First-principles data

- V2MoB4 in Immm, C_B defect (9-fold site), 1 out of 20: PBEsol (remark: doubtful: it relaxed to a cell whose proportions differ from the given one's by over 8%) density of states within about 0.4 eV of the Fermi level 0.418 states/eV per atom
- Hf2BTe in R-3m, neutral B vacancy, 28-atom cell: MS-PBEl density of states within about 0.4 eV of the Fermi level 0.414 states/eV per atom
- TiCu3Al2 in P63/mmc, V_Ti[0] defect, 48 atoms per supercell: r2SCAN density of states within about 0.4 eV of the Fermi level 0.444 states/eV per atom
- Sr3Fe2O7 in I4/mmm, C substituting for O (site 1 of 3), 1 in 28: r2SCAN+rVV10 density of states within about 0.4 eV of the Fermi level 0.148 states/eV per atom, net spin moment of the cell 29.18 μB, largest spin moment on one atom 3.422 μB